First-principles data

crystal & symmetry & system & method & mean lattice thermal conductivity at 300 K by the Boltzmann equation in a learned potential, with one element's mass changed [W/(m K)] & lattice thermal conductivity in its best direction at 300 K by the Boltzmann equation in a learned potential, with one element's mass changed [W/(m K)] & lattice thermal conductivity in its worst direction at 300 K by the Boltzmann equation in a learned potential, with one element's mass changed [W/(m K)] & ratio of the best direction's lattice thermal conductivity to the worst's at 300 K by the Boltzmann equation in a learned potential, with one element's mass changed & mean lattice thermal conductivity with one isotope of each element at 300 K by the Boltzmann equation in a learned potential, with one element's mass changed [W/(m K)] & mean width of the phonons, as a share of their frequency, at 300 K by the Boltzmann equation in a learned potential, with one element's mass changed [%] \\
\hline
Ca1 Li2 S2 & P$\bar{3}$m1, trigonal & temperature: 300, mass of: Ca, mass: 173.0 & Boltzmann equation in PET-MAD, on a structure that the potential relaxed and DFT didn't, with Ca's mass set to 173 & 6.42 & 6.73 & 5.80 & 1.16 & 6.60 & 1.87 \\